With r2SCAN+rVV10, we obtain for a film of orthorhombic CsO(011) on tetragonal CuInS2(110) a work per unit area to separate the interface into two free surfaces of 0.376 J/m2, a minimum atom–atom distance between film and substrate of 3.46 Å and an interface dipole Δ of -3.01 eV.
Calculations on a film of cubic HfPdSn(110) on tetragonal CuGaS2(110) with r2SCAN+rVV10 yield a work per unit area to separate the interface into two free surfaces of 1.62 J/m2, a minimum atom–atom distance between film and substrate of 2.39 Å and an interface dipole Δ of -0.441 eV.
Calculations on a film of B1 NdTe(100) on rock-salt NbN(100) with r2SCAN+rVV10 yield a work per unit area to separate the interface into two free surfaces of 1.13 J/m2, a minimum atom–atom distance between film and substrate of 2.44 Å and a work function difference (film minus the substrate) of 0.194 eV.
Calculations on Fm-3m NiSi2(111) on Pnnm RuSb2(010) with r2SCAN+rVV10 (remark: this method failed a lab check: work of separation) yield a work per unit area to separate the interface into two free surfaces of 1.57 J/m2.
Calculations on a film of orthorhombic FeAl6(001) on face-centered cubic Al(111) with r2SCAN+rVV10 yield a work per unit area to separate the interface into two free surfaces of 1.83 J/m2, a minimum atom–atom distance between film and substrate of 2.57 Å and a work function difference (film minus the substrate) of 0.543 eV.
Calculations on a film of orthorhombic CaH2(100) on tetragonal CuInSe2(110) with r2SCAN+rVV10 yield a work per unit area to separate the interface into two free surfaces of 0.834 J/m2, a minimum atom–atom distance between film and substrate of 1.60 Å and an interface dipole Δ of -0.866 eV.
With r2SCAN+rVV10, we obtain for Cmcm TiSi2(010) on Cmcm ZrSi(010) a work per unit area to separate the interface into two free surfaces of 2.98 J/m2, a minimum atom–atom distance between film and substrate of 2.43 Å and a work function difference (film minus the substrate) of -0.783 eV.
Calculations on a film of body-centered cubic Na(100) on B1 LaBi(100) with r2SCAN+rVV10 yield a work per unit area to separate the interface into two free surfaces of 0.530 J/m2, a minimum atom–atom distance between film and substrate of 3.01 Å and a work function difference (film minus the substrate) of -1.10 eV.
Calculations on P42/nmc Nb4O5(101) on P63/mmc Mg(10-10) with r2SCAN+rVV10 yield a work per unit area to separate the interface into two free surfaces of 1.84 J/m2, a minimum atom–atom distance between film and substrate of 1.95 Å and a work function difference (film minus the substrate) of -0.104 eV.
Calculations on a film of monoclinic Ba2ZnO3(010) on cubic BaSnO3(110), fit 2 with r2SCAN+rVV10 yield a work per unit area to separate the interface into two free surfaces of 0.674 J/m2, a minimum atom–atom distance between film and substrate of 2.56 Å and an interface dipole Δ of -1.97 eV.
With r2SCAN+rVV10, we obtain for a film of cubic NbC(100) on orthorhombic Cu2ZnSiS4(110) (remark: this method failed a lab check: work of separation) a work per unit area to separate the interface into two free surfaces of 0.692 J/m2.
With r2SCAN+rVV10, we obtain for P-6m2 NbN(10-10) on Fm-3m TaN(100), fit 2 a work per unit area to separate the interface into two free surfaces of 2.92 J/m2, a minimum atom–atom distance between film and substrate of 2.02 Å and a work function difference (film minus the substrate) of 2.38 eV.
Calculations on Pb(111) on HfN(110) (rock salt structure) with r2SCAN+rVV10 yield a reversible work per unit area to separate the interface into two free surfaces of 1.93 J/m2, a work of adhesion (limited to the metal's work of cohesion) of 0.931 J/m2, a Young–Dupré contact angle of 0 ° and an interface distance d_int of 2.54 Å.
With r2SCAN+rVV10, we obtain for P4/nmm SnO(001) on Fm-3m CeO2(110) a work per unit area to separate the interface into two free surfaces of 0.425 J/m2, a minimum atom–atom distance between film and substrate of 3.39 Å and an interface dipole Δ of 0.0805 eV.
With r2SCAN+rVV10, we obtain for a film of tetragonal WO3(001) on spinel MgSc2S4(100) a work per unit area to separate the interface into two free surfaces of 1.29 J/m2, a minimum atom–atom distance between film and substrate of 2.02 Å and an interface dipole Δ of -1.28 eV.
Calculations on the interface between Bi(0001) and orthorhombic perovskite-structured CaSnO3(001) with r2SCAN+rVV10 (remark: this method failed a lab check: a work of adhesion's change between two substrates) yield a reversible work per unit area to separate the interface into two free surfaces of 0.470 J/m2 and a work of adhesion (limited to the metal's work of cohesion) of 0.470 J/m2.